First-principles data

formula  system  functional  remark  zero-point energy change on sublimation [kJ/mol]
Dy(C<sub>5</sub>H<sub>5</sub>)<sub>2</sub>Cl(s) → Dy(C<sub>5</sub>H<sub>5</sub>)<sub>2</sub>Cl(g)  chain structure, space group P212121, 4 formula units per primitive cell  rev-vdW-DF2  this method missed its lab check on differences between like compounds  -4.3
bulk solid Mn(C<sub>11</sub>H<sub>12</sub>N)(CO)<sub>3</sub>  molecular crystal, space group P-1, 2 formula units per primitive cell  rev-vdW-DF2  this method missed its lab check on differences between like compounds  -3.8